{"compound": "cubic YK2O6Br", "space_group": "Fm-3m, cubic", "method": "BLYP", "lowest optical phonon at the zone centre (negative if imaginary) [cm⁻¹]": 96.37}